Calculations on butylamine adsorbed on TiN(100) (clean surface) (1.16 nm² supercell) with optB88-vdW//r2SCAN+rVV10 (remark: not checked against measurements) yield a molecular adsorption energy (negative if bound) of -1.32 eV.
With harmonic transition-state theory on optB88-vdW//rev-vdW-DF2, we obtain for CHCC(ads) → CCC(ads) + H(ads) on Si-terminated NbSi2(10-12) (remark: the same calculation in rev-vdW-DF2 missed its lab check on barriers; the surface itself rearranges) a log10 of the forward rate constant in s⁻¹ (200 °C) of 1.7, a log10 of the forward rate constant in s⁻¹ (300 °C) of 3.6, a log10 of the forward rate constant in s⁻¹ (400 °C) of 5.0 and a log10 of the backward rate constant in s⁻¹ (300 °C, per site at unit coverages) of 4.8.
With r2SCAN+rVV10//rev-vdW-DF2, we obtain for (CH3)2NNH2 on the (111) surface of rhodium (remark: the same calculation in rev-vdW-DF2 missed its lab check on binding energies; the slab's lower magnetic state isn't used) a harmonic free energy of adsorption at 10 Pa (200 °C) of -0.60 eV, a harmonic free energy of adsorption at 10 Pa (300 °C) of -0.33 eV and a harmonic free energy of adsorption at 10 Pa (400 °C) of -0.06 eV.
With ωB97X-D3(BJ), we obtain for the transition state of the gas-phase insertion SiBr4 + SiH2 → SiH2BrSiBr3 (singlet path) a Si-Br distance (breaking bond) of 2.26 Å, a Si-Br Mayer bond order (breaking bond) of 0.99, a Si-Si distance (forming bond) of 2.89 Å, a Si-Si Mayer bond order (forming bond) of 0.33, a Si-Br distance (forming bond) of 2.57 Å and a Si-Br Mayer bond order (forming bond) of 0.51.
With r2SCAN-D4/SMD//B3LYP-D4 with no outer waters, we obtain for the aqueous conversion of [Zn(C4H2O4)(H2O)5] (octahedral, singlet, ligand bound by 1 carboxyl O) to [Zn(C4H2O4)(H2O)4] (trigonal bipyramidal, singlet, ligand bound by 1 carboxyl O) (balanced by liquid water; ligand, in any protonation state: maleate) (remark: not checked against measurements) a standard Gibbs energy change at 25 °C of 13.7 kJ/mol.
With DFT (PBEsol), we obtain for wurtzite AlN with Lu on 16.7% of the cation sites ((0001) film at -2% biaxial strain, one quasi-random Al40Lu8N48 cell) (remark: the same calculation in HSE06 missed its lab check) a calculated band gap (counting any defect levels) of 3.6 eV.
With scalar-relativistic ωB97M-V, we obtain for the K + Re system (two neutral atoms in free space) (energy: CM frame, scattering: classical, potential: repulsive part, state: lowest found) (remark: not checked against measurements) a momentum-transfer cross section (at 100 eV) of 4.27 Å², a momentum-transfer cross section (at 300 eV) of 2.65 Å², a momentum-transfer cross section (at 1000 eV) of 1.45 Å² and a momentum-transfer cross section (at 3000 eV) of 0.752 Å².
Calculations on an O vacancy near the interface of nitrided SiO2 on the polar faces of 4H-SiC (4.3 Å into the amorphous SiO2 from interface 2, the C face, (000-1), of 4H-SiC against nitrided SiO2, at a site bonded to 2 Si) with HSE06 hybrid DFT (remark: one site in one model; not converged with the cell's size; this method missed its lab check) yield an effective correlation energy U (charge +1) of -1.57 eV.
With HSE06 on r2SCAN geometries, we obtain for the γ-line for a rigid shift of 1/2[110] on the (001) plane of cadmium selenide in F-43m (cut between adjacent atomic planes with a spacing of 1.53 Å) (remark: not checked against measurements) a unstable stacking fault energy (also relaxed sideways) of 1082 mJ/m².
Calculations on a Zn atom (bonded to 3 O; to 4 O without the defect; 2.32 Å from the defect) at an O vacancy holding one H (charge -1; as H on metal; the missing O was bonded to 1 Ga and 3 Zn; nearest metals Zn at 1.7 Å, Zn at 1.8 Å, Zn at 2.3 Å, Ga at 2.8 Å and In at 3.5 Å) in amorphous indium gallium zinc oxide with an atomic ratio of In:Ga:Zn = 1:2:1 with r2SCAN meta-GGA (remark: such values missed their lab check; a learned potential made the glass; metals trap two of the electrons, and in HSE06 such forms are almost never as stable as charge +1) yield a quadrupole coupling C_Q of ⁶⁷Zn of -50.8 MHz and a field-gradient asymmetry η of 0.87.
With HSE06-D3(BJ)//r2SCAN+rVV10, we obtain for the etch step CHF3(g) → CHF2 (on 1 O) + F (on 1 Ga) (CHF3 breaking its C-F bond) on clean surface of amorphous InGaZnO4 (1.16 nm² surface cell) (remark: not checked against measurements; a lower path may exist; one patch of a glass that a learned potential made) an activation barrier (from the adsorbed state) of 2.18 eV, a transition-state energy (relative to the separated reactants) of 1.57 eV and a reverse barrier of 3.43 eV.
Calculations on a •N≡Ga3 center near the interface of HfO2 on GaN(0001) (1.1 Å into the GaN from interface 2, the N face, (000-1), of GaN against HfO2, total charge +1, reaction: among the atoms of N-H + H on an anion, a step that breaks N-H, Hf-O, O-H and Hf-H and forms N-Hf, N-H, O-Hf, O-H and Hf-O) with r2SCAN meta-GGA (remark: one path at one site in one model; may include a change elsewhere in the stack; the H2 is bound to the site; the path dips below its start; not checked against measurements) yield an energy of the initial state relative to the neutral dangling bond alone, H2 in the gas and a hole at the valence edge of GaN of -3.10 eV.
Calculations on a vacancy of Al next to a vacancy of O in theta-Al2O3 in C2/m (charge 0, spin 1/2, on the Al site with 4 O at a mean 1.77 Å and the O site with 3 Al at a mean 1.83 Å, about Cs symmetry, nucleus: Al with 4 O at 1.73 to 1.80 Å, 3.21 Å from the atom with the most spin) with PBEsol on HSE06 geometries (remark: the isotropic part lacks core polarization) yield an isotropic ²⁷Al hyperfine coupling a of -0.80 MHz and an axial ²⁷Al hyperfine coupling b (A∥ = a + 2b) of 0.47 MHz.
Calculations on the band of the wag of SiH2 bonded to two Si (one mode per cell) at the reacting site before the step H* + H* → H2(g) (with one atom from each of two neighbouring top atoms that aren't dimerised (SiH-H and GeH-H); each site atom also has an outer H) on hydrogen-terminated Si(001) 2×1 surface (cell area 2.4 nm²) with rev-vdW-DF2 (remark: not checked against measurements) yield an infrared intensity (per cell, field normal to the surface) of 0.0 km/mol.
With r2SCAN meta-GGA, we obtain for migration of the B interstitial in alpha-quartz silica (path: the lowest for long-range travel along one line, charge +3) (remark: a rival form or path lies close; not checked against measurements) a migration barrier at a hydrostatic volume change of -1.5% of 0.751 eV, a migration barrier at a hydrostatic volume change of +1.5% of 0.786 eV, a migration barrier at -2% biaxial strain in the (001) plane of 0.738 eV, a migration barrier at +2% biaxial strain in the (001) plane of 0.820 eV, a migration barrier at -1% strain under uniaxial stress along [100] in the most favourable orientation of 0.753 eV and a migration barrier at +1% strain under uniaxial stress along [100] in the most favourable orientation of 0.758 eV.
Calculations on F migration by the interstitial mechanism in PtAl2 in Fm-3m with r2SCAN + harmonic transition-state theory (remark: not checked against measurements; a lower, broken-up form of the interstitial isn't counted; one hop wasn't confirmed by a DFT saddle, so a barrier may be higher; in at least one functional the barrier is too small to resolve) yield a log10 of the diffusivity in m²/s (100 °C) of -11.2, a log10 of the diffusivity in m²/s (400 °C) of -9.5, a log10 of the diffusivity in m²/s (800 °C) of -8.7, an activation energy of diffusion (Arrhenius slope at 400 °C) of 0.29 eV and a log10 of the diffusion prefactor D0 in m²/s (400 °C) of -7.3.
Calculations on the aqueous conversion of [B(HO2)2(OH)2]⁻ (tetrahedral, singlet, ligand bound by 2 O, protonated at O ×2) to [B(HO2)(O2)(OH)]⁻ (tetrahedral, singlet, ligand bound by 3 O, protonated at O) (balanced by liquid water; ligand, in any protonation state: peroxide) with PBE0-D3(BJ)/SMD//B3LYP-D4 with no outer waters (remark: not checked against measurements) yield a standard Gibbs energy change at 25 °C of 19.8 kJ/mol.
Calculations on gaseous Ge(OMe)4 (name: tetramethoxygermane) with ωB97M-V without VV10//ωB97X-D3(BJ) (remark: not checked against measurements) yield a mean static electronic polarizability of 14.0 Å³.
Calculations on the reaction Si-CH3 + H2O → Si-OH + CH4 of one molecule with one Si-CH3 bond in organosilicate glass (SiCOH) with one methyl group to three Si (modelled as Si30C10O55H30) (lowest found in a search over such bonds) with r2SCAN on r2SCAN+rVV10 geometries (remark: barely checked against measurements; the glass is a bond-switching model; probably about 0.2 eV too low, to judge by coupled cluster on molecules) yield a transition-state energy (relative to the free gas and the empty glass) of 1.60 eV.
Calculations on the post-reaction complex of the ligand exchange MoO2F2 + Si2H6 → MoH(O)2F + SiH3SiH2F in the gas phase (multiplicity: singlet) with r2SCAN-D4//ωB97X-D3(BJ) (remark: not checked against measurements) yield an enthalpy at 298 K relative to the separated reactants of -5.0 kJ/mol.
With harmonic transition-state theory on RPBE//rev-vdW-DF2, we obtain for the reaction Al(CH3)2(Cp)* → Al(CH3)(Cp)* + CH3* on Al/Ir-terminated IrAl(110) (remark: close to its periodic image, so may depend on the cell's size) a log10 of the forward rate constant in s⁻¹ (200 °C) of 9.3, a log10 of the forward rate constant in s⁻¹ (300 °C) of 10.0, a log10 of the forward rate constant in s⁻¹ (400 °C) of 10.4, a log10 of the backward rate constant in s⁻¹ (300 °C, per site at unit coverages) of 5.1 and a log10 of the reaction probability per collision from the gas (300 °C) of -1.0.
Calculations on (In, Sb) co-doped anatase TiO2 (4 In_Ti + 4 Sb_Ti in 8 f.u.) (stress-free I-4m2 cell, most stable atomic arrangement found) with DD-PBE0 on r2SCAN+rVV10 geometries (remark: not checked against measurements) yield a calculated band gap of 3.6 eV.
Calculations on gaseous GaF2(NH2) (name: amidodifluorogallium) with PBE0-D3(BJ)//ωB97X-D3(BJ) yield a vertical ionization energy of 10.81 eV.
Calculations on AlMe3 adsorbed on bare β-Si3N4(0001) (coverage 0.67 per nm², intact) with ωB97M-V//r2SCAN+rVV10 (remark: not checked against measurements; counts from the monomer, though the vapour can be largely dimers; the surface is metastable, as it has a lower form; at best metastable, as a reacted form is lower in r2SCAN+rVV10) yield an adsorption energy (negative if bound) of -2.86 eV.